First-principles data

formula; space group; case; method; result
TaPt₂SSe₅; P3m1; at a pressure of 1 GPa; DFT-r2SCAN; DOS near EF (about ±0.2 eV) 0.257 states/eV per atom
LaCoAl; C2/m; -; DFT-r2SCAN; "DOS near EF (about ±0.2 eV) 0.632 states/eV per atom; orientationally averaged ρλ figure of merit 21.20 10⁻¹⁶ Ω m²"
MnFe₂Ni₃; P4/mmm; -; DFT-r2SCAN; "DOS near EF (about ±0.2 eV) 0.823 states/eV per atom; DOS spin polarization near EF -66.52 %; largest atomic spin magnetic moment 3.809 μB"
Sc₃Sb₂S; Immm; -; DFT-PBEsol; "DOS near EF (about ±0.2 eV) 0.369 states/eV per atom; G_Hill 44.96 GPa; Young's modulus (Voigt–Reuss–Hill average) 113.7 GPa; Voigt-Reuss-Hill Poisson ratio ν_VRH 0.264; polycrystalline longitudinal sound velocity 5.206 km s⁻¹; transverse wave speed cT in a polycrystalline solid 2.947 km s⁻¹"